compound; space group; system; theory; surface energy γ [J/m2]
(11-20)-oriented La2YMg6 surface; No. 191; terminated by 3 Mg over La2Y; DFT (r2SCAN); 0.93
(20-1)-oriented C10H14N2O8P2Zn2 surface; No. 14; terminated by H (out of C2H) over O (out of CH2O2), H (out of HNO), P (out of CP), HO (out of ZnCH3O), ZnCH2 (out of ZnCH3O), C (out of CP), NO (out of HNO), CH2O (out of CH2O2), C2H, 2 C (out of C2H) and CH2O2; r2SCAN+rVV10; 0.30
(10-1)-oriented HfSe2S surface; No. 11; terminated by S over 2 Se; r2SCAN+rVV10; 0.31
NaH; Fm-3m; (210) surface, ending in NaH over NaH; DFT (r2SCAN); 0.41
FeMoN2; P63/mmc; (10-14) surface, ending in N over FeMo; DFT (r2SCAN); 2.22
AlCr3VS8; R3m; (11-20) surface, ending in half a plane of Cr2S4 over AlCrVS4; DFT (r2SCAN); 0.79
(10-14)-oriented NASICON-type silver titanium phosphate surface; -; terminated by O over TiO; DFT (r2SCAN); 0.84
(01-12)-oriented Y4RhIr2 surface; No. 166; terminated by half a plane of Rh over 2 Y; DFT (r2SCAN); 1.26
Ag2CdSiSe2S2; C2; (100) surface, ending in half a plane of Ag over Se; DFT (r2SCAN); 0.28
(100)-oriented cubic double perovskite barium magnesium rhenium oxide surface; -; terminated by half a plane of Ba over O; DFT (r2SCAN); 1.24
(110)-oriented LaV2Al20 surface; No. 227; terminated by half a plane of VAl over 2 Al; DFT (r2SCAN); 1.37
(101)-oriented La2SnO5 surface; No. 62; terminated by SnO2 over LaO2; DFT (r2SCAN); 0.93
Nb4RhPt3; C2/m; (112) surface, ending in Nb4RhPt3 over Nb4RhPt3; DFT (r2SCAN); 2.38
(100)-oriented L12 ZrPt3 surface; -; terminated by half a plane of Pt over ZrPt; DFT (r2SCAN); 2.27
(001)-oriented Sc4TiN4 surface; No. 87; terminated by Sc4TiN4 over Sc4TiN4; DFT (r2SCAN); 1.37
(011)-oriented Li2BaSi surface; No. 59; terminated by LiBa over Si; DFT (r2SCAN); 0.50
(010)-oriented LuMoO4 surface; No. 15; terminated by 2 O over Lu; r2SCAN+U; 0.88
HfRh4Al3; R-3m; (0001) surface, ending in half a plane of Hf over Rh; DFT (r2SCAN); 2.27
TaGe2; P6222; (10-10) surface, ending in half a plane of Ta over 2 Ge; DFT (r2SCAN); 1.63
Rb2HfF6 (rubidium hexafluorohafnate); No. 164; (0001) surface plane, terminated by Rb over 3 F; DFT (r2SCAN); 0.21
Ba2NdRuO6; C2/m; (001) surface, ending in half a plane of Nd over O; DFT (r2SCAN); 1.38
EuB6 (europium hexaboride); No. 221; (111) surface plane, terminated by 3 B over Eu; DFT (r2SCAN); 1.96
(010)-oriented Ba3P3N7 surface; No. 13; terminated by 2 Ba over N; DFT (r2SCAN); 0.60
(01-15)-oriented Ba4O3 surface; No. 166; terminated by Ba over O; r2SCAN+rVV10; 0.44
(111)-oriented fluorite-type copper dialuminide surface; -; terminated by Al over Cu; DFT (r2SCAN); 1.42
(11-22)-oriented SrAgGa surface; No. 187; terminated by half a plane of SrAgGa over SrAgGa; DFT (r2SCAN); 0.73
(103)-oriented Mg7Zr surface; No. 139; terminated by half a plane of Mg over Mg and Mg; DFT (r2SCAN); 1.08
(110)-oriented Hf2CuSb3 surface; No. 115; terminated by half a plane of Hf2Sb2 over CuSb; DFT (r2SCAN); 0.61
Fe2Co3Ni2; C2/m; (100) surface, ending in Fe over Co; DFT (r2SCAN); 2.57
Ru2FeSn; Fm-3m; (100) surface, ending in half a plane of Ru over FeSn; DFT (r2SCAN); 2.51
(0001)-oriented NiPtF6 surface; No. 148; terminated by half a plane of Ni over 3 F; r2SCAN+U; 0.82
(10-11)-oriented GdNi3 surface; No. 166; terminated by half a plane of Gd over Ni; DFT (r2SCAN); 1.78